amorphous In-Ga-Zn-O (In:Ga:Zn = 1:4:1), O atom (bonded to 2 Ga and 1 Zn; to 1 In and 2 Ga without the defect; 3.99 Å from the defect) at an O vacancy (charge 0; the missing O was bonded to 1 In and 2 Ga; nearest metals In at 1.2 Å, Ga at 1.6 Å, Ga at 3.2 Å, Ga at 3.3 Å and Ga at 3.4 Å) by LAK on r2SCAN geometries (remark: such values missed their lab check; a learned potential made the glass; includes a lasting rearrangement of the glass) => ¹⁷O QCC (C_Q) -3.50 MHz
amorphous In-Ga-Zn-O (In:Ga:Zn = 4:1:1), O atom (bonded to 3 In at 2.12 to 2.20 Å), defect-free, melt-quenched sample 5 by HSE06 on r2SCAN geometries (remark: such values missed their lab check; a learned potential made the glass) => ¹⁷O QCC (C_Q) 3.48 MHz
In-Ga-O in the amorphous phase (In:Ga at. ratio 1:2), O atom (bonded to 1 In and 2 Ga at 1.86 to 2.06 Å), defect-free, melt-quenched sample 6 by DFT-r2SCAN (remark: such values missed their lab check; a learned potential made the glass) => ¹⁷O QCC (C_Q) 5.34 MHz, EFG tensor asymmetry 0.39
In-Zn-O in the amorphous phase (In:Zn at. ratio 1:5), O atom (bonded to 4 Zn; 2.91 Å from the defect) at an O vacancy holding one H (charge -1; as H on metal; the missing O was bonded to 1 In and 3 Zn; nearest metals Zn at 1.6 Å, Zn at 1.9 Å, In at 2.1 Å, Zn at 2.5 Å and Zn at 3.1 Å) by LAK on r2SCAN geometries (remark: such values missed their lab check; a learned potential made the glass; it may ionize in a larger cell; metals trap two of the electrons, and in HSE06 such forms are almost never as stable as charge +1; the sign means little, as η is near 1) => ¹⁷O QCC (C_Q) -2.22 MHz
amorphous In-Ga-Zn-O (In:Ga:Zn = 3:1:1), O atom (bonded to 3 In; 2.39 Å from the defect) at interstitial H (charge -1; as H on metal; nearest metals Zn at 1.9 Å, In at 1.9 Å, In at 2.1 Å, In at 3.1 Å and In at 3.2 Å) by DFT-r2SCAN (remark: such values missed their lab check; a learned potential made the glass; usually not the lowest form at this charge; includes a lasting rearrangement of the glass) => ¹⁷O QCC (C_Q) 5.84 MHz, EFG tensor asymmetry 0.26
In-Zn-O in the amorphous phase (In:Zn at. ratio 2:1), O atom (bonded to 3 In and 1 Zn; 1.78 Å from the defect) at interstitial H (charge -1; as a hydroxyl; nearest metals Zn at 2.4 Å, In at 2.6 Å, In at 2.7 Å, Zn at 2.8 Å and In at 2.9 Å) by DFT-r2SCAN (remark: such values missed their lab check; a learned potential made the glass; it may ionize in a larger cell; metals trap two of the electrons, and in HSE06 such forms are almost never as stable as charge +1; includes a lasting rearrangement of the glass) => ¹⁷O QCC (C_Q) 1.71 MHz, EFG tensor asymmetry 0.84
Ga-Zn-O in the amorphous phase (Ga:Zn at. ratio 5:1), O atom (bonded to 2 Ga and 1 Zn at 1.86 to 1.89 Å), defect-free, melt-quenched sample 5 by DFT-r2SCAN (remark: such values missed their lab check; a learned potential made the glass) => ¹⁷O QCC (C_Q) 5.20 MHz, EFG tensor asymmetry 0.83
In-Ga-O in the amorphous phase (In:Ga at. ratio 3:1), O atom (bonded to 4 In; 2.40 Å from the defect) at an O vacancy holding two H (charge 0; as two H on metals; the missing O was bonded to 3 In and 1 Ga; nearest metals In at 2.1 Å, Ga at 2.2 Å, In at 2.3 Å, In at 2.4 Å and In at 3.3 Å) by LAK on r2SCAN geometries (remark: such values missed their lab check; a learned potential made the glass) => ¹⁷O QCC (C_Q) 3.52 MHz
Ga-Zn-O in the amorphous phase (Ga:Zn at. ratio 1:1), O atom (bonded to 1 Ga and 2 Zn; 3.40 Å from the defect) (the higher in coupling of 2 such) at an O vacancy holding one H (charge -1; as H on metal; the missing O was bonded to 1 Ga and 3 Zn; nearest metals Zn at 1.7 Å, Ga at 1.7 Å, Zn at 1.8 Å, Zn at 2.1 Å and Zn at 3.7 Å) by LAK on r2SCAN geometries (remark: such values missed their lab check; a learned potential made the glass; it may ionize in a larger cell; metals trap two of the electrons) => ¹⁷O QCC (C_Q) 4.63 MHz
Ga-Zn-O in the amorphous phase (Ga:Zn at. ratio 2:1), O atom (bonded to 2 Ga and 1 Zn; 3.27 Å from the defect) at an O vacancy (charge 0; the missing O was bonded to 2 Ga and 1 Zn; nearest metals Ga at 1.5 Å, Ga at 1.6 Å, Zn at 2.4 Å, Zn at 3.1 Å and Ga at 3.2 Å) by HSE06 on r2SCAN geometries (remark: such values missed their lab check; a learned potential made the glass) => ¹⁷O QCC (C_Q) 5.01 MHz
Ga-Zn-O in the amorphous phase (Ga:Zn at. ratio 1:2), O atom (bonded to 1 Ga and 2 Zn at 1.85 to 1.94 Å), defect-free, melt-quenched sample 7 by HSE06 on r2SCAN geometries (remark: such values missed their lab check; a learned potential made the glass) => ¹⁷O QCC (C_Q) 5.45 MHz
amorphous In-Ga-Zn-O (In:Ga:Zn = 2:3:1), O atom (bonded to 2 Ga and 1 Zn at 1.82 to 2.09 Å), defect-free, melt-quenched sample 5 by HSE06 on r2SCAN geometries (remark: such values missed their lab check; a learned potential made the glass) => ¹⁷O QCC (C_Q) 5.00 MHz
In-Ga-O in the amorphous phase (In:Ga at. ratio 1:5), O atom (bonded to 3 Ga; 3.62 Å from the defect) at an O vacancy holding one H (charge -1; as H on metal; the missing O was bonded to 1 In and 2 Ga; nearest metals Ga at 1.7 Å, In at 1.9 Å, Ga at 2.1 Å, Ga at 3.1 Å and Ga at 3.6 Å) by LAK on r2SCAN geometries (remark: such values missed their lab check; a learned potential made the glass; metals trap two of the electrons, and in HSE06 such forms are almost never as stable as charge +1; the sign means little, as η is near 1) => ¹⁷O QCC (C_Q) -5.07 MHz
amorphous In-Ga-Zn-O (In:Ga:Zn = 5:1:3), O atom (neighbours Ga at 1.82 Å (which has 4 O), In at 2.11 Å (6 O), In at 2.30 Å (5 O); 3.31 Å from the defect) at an O vacancy holding one H (charge +1; as H on metal; the missing O was bonded to 4 In; nearest metals In at 2.0 Å, In at 2.0 Å, In at 2.3 Å, In at 3.6 Å and In at 3.6 Å) by HSE06 on r2SCAN geometries (remark: such values missed their lab check; a learned potential made the glass) => ¹⁷O QCC (C_Q) 5.85 MHz, EFG tensor asymmetry 0.62
amorphous In-Zn oxide (In:Zn = 1:3), O atom (bonded to 1 In and 3 Zn; 3.40 Å from the defect) at interstitial H (charge -1; as H on metal; nearest metals In at 1.8 Å, Zn at 2.5 Å, Zn at 2.6 Å, Zn at 2.7 Å and Zn at 3.2 Å) by DFT-r2SCAN (remark: such values missed their lab check; a learned potential made the glass; usually not the lowest form at this charge) => ¹⁷O QCC (C_Q) 2.50 MHz, EFG tensor asymmetry 0.86
amorphous In-Ga oxide (In:Ga = 2:1), O atom (bonded to 2 In and 1 Ga; to 3 In and 1 Ga without the defect; 1.70 Å from the defect) at interstitial H (charge -1; as a hydroxyl; nearest metals In at 2.6 Å, In at 2.6 Å, In at 2.6 Å, Ga at 2.8 Å and In at 2.9 Å) by HSE06 on r2SCAN geometries (remark: such values missed their lab check; a learned potential made the glass; it may ionize in a larger cell; metals trap two of the electrons, and in HSE06 such forms are almost never as stable as charge +1) => ¹⁷O QCC (C_Q) 3.94 MHz
Ga2O3 with an amorphous structure, O atom (bonded to 3 Ga; 2.70 Å from the defect) at an O vacancy (charge 0; the missing O was bonded to 3 Ga; nearest metals Ga at 1.4 Å, Ga at 1.7 Å, Ga at 2.3 Å, Ga at 3.0 Å and Ga at 3.6 Å) by HSE06 on r2SCAN geometries (remark: such values missed their lab check; a learned potential made the glass) => ¹⁷O QCC (C_Q) 6.88 MHz
amorphous In-Zn oxide (In:Zn = 1:1), O atom (bonded to 1 In and 3 Zn at 2.00 to 2.20 Å), defect-free, quenched sample 5 by DFT-r2SCAN (remark: such values missed their lab check; a learned potential made the glass) => ¹⁷O QCC (C_Q) -3.12 MHz, EFG tensor asymmetry 0.51
Ga-Zn-O in the amorphous phase (Ga:Zn at. ratio 1:5), O atom (bonded to 4 Zn; 2.89 Å from the defect) at an O vacancy (charge +2; the missing O was bonded to 2 Ga and 1 Zn; nearest metals Ga at 2.1 Å, Zn at 2.6 Å, Zn at 3.0 Å, Ga at 3.3 Å and Zn at 3.4 Å) by DFT-r2SCAN (remark: such values missed their lab check; a learned potential made the glass) => ¹⁷O QCC (C_Q) -3.02 MHz, EFG tensor asymmetry 0.78
amorphous In-Ga-Zn-O (In:Ga:Zn = 3:2:1), O atom (bonded to 1 In, 1 Ga and 2 Zn; to 1 Ga and 2 Zn without the defect; 2.70 Å from the defect) at an O vacancy holding one H (charge +1; as H on metal; the missing O was bonded to 2 In, 1 Ga and 1 Zn; nearest metals In at 2.0 Å, In at 2.1 Å, Ga at 2.7 Å, Zn at 2.9 Å and Zn at 3.0 Å) by HSE06 on r2SCAN geometries (remark: such values missed their lab check; a learned potential made the glass) => ¹⁷O QCC (C_Q) -3.17 MHz
amorphous In-Ga-Zn-O (In:Ga:Zn = 1:3:6), O atom (bonded to 4 Zn at 1.87 to 2.10 Å), defect-free, melt-quenched sample 8 by HSE06 on r2SCAN geometries (remark: such values missed their lab check; a learned potential made the glass; the sign means little, as η is near 1) => ¹⁷O QCC (C_Q) -2.45 MHz
amorphous In-Ga-Zn-O (In:Ga:Zn = 10:1:1), O atom (bonded to 4 In at 2.08 to 2.22 Å), defect-free, melt-quenched sample 5 by HSE06 on r2SCAN geometries (remark: such values missed their lab check; a learned potential made the glass) => ¹⁷O QCC (C_Q) -1.87 MHz
In-Ga-O in the amorphous phase (In:Ga at. ratio 1:1), O atom (bonded to 2 In and 1 Ga; 3.10 Å from the defect) at an O vacancy holding two H (charge +2; as one H on metal and a hydroxyl; the missing O was bonded to 3 In and 1 Ga; nearest metals In at 2.0 Å, In at 2.2 Å, Ga at 2.4 Å, In at 2.8 Å and In at 3.8 Å) by DFT-r2SCAN (remark: such values missed their lab check; a learned potential made the glass) => ¹⁷O QCC (C_Q) 4.67 MHz, EFG tensor asymmetry 0.59
a-InGaZnO4 model prepared by cooling at 270 K/ps, O atom (bonded to 2 In and 1 Ga; 2.35 Å from the defect) at interstitial H (charge +1; as a hydroxyl; nearest metals Ga at 2.4 Å, Zn at 2.5 Å, Ga at 3.2 Å, Ga at 3.3 Å and In at 3.4 Å) by HSE06 on r2SCAN geometries (remark: such values missed their lab check; a learned potential made the glass) => ¹⁷O QCC (C_Q) 4.77 MHz
In-Zn-O in the amorphous phase (In:Zn at. ratio 5:1), O atom (bonded to 3 In and 1 Zn; 2.87 Å from the defect) at interstitial H (charge -1; as H on metal; nearest metals In at 1.9 Å, In at 2.0 Å, In at 2.8 Å, Zn at 3.0 Å and In at 3.2 Å) by DFT-r2SCAN (remark: such values missed their lab check; a learned potential made the glass; usually not the lowest form at this charge; includes a lasting rearrangement of the glass) => ¹⁷O QCC (C_Q) -1.36 MHz, EFG tensor asymmetry 0.49
amorphous In-Ga-Zn-O (In:Ga:Zn = 2:1:3), O atom (bonded to 1 Ga and 3 Zn; 3.50 Å from the defect) at interstitial H (charge -1; as H on metal; nearest metals Zn at 1.6 Å, In at 1.9 Å, Zn at 2.4 Å, Zn at 2.5 Å and Ga at 2.9 Å) by DFT-r2SCAN (remark: such values missed their lab check; a learned potential made the glass; usually not the lowest form at this charge) => ¹⁷O QCC (C_Q) 2.40 MHz, EFG tensor asymmetry 0.62
amorphous In-Ga-Zn-O (In:Ga:Zn = 1:2:1), O atom (bonded to 2 Ga and 1 Zn; 2.48 Å from the defect) at an O vacancy holding two H (charge 0; as two H on metals; the missing O was bonded to 2 In, 1 Ga and 1 Zn; nearest metals Zn at 2.1 Å, In at 2.2 Å, Ga at 2.3 Å, In at 2.4 Å and In at 3.3 Å) by HSE06 on r2SCAN geometries (remark: such values missed their lab check; a learned potential made the glass) => ¹⁷O QCC (C_Q) 4.35 MHz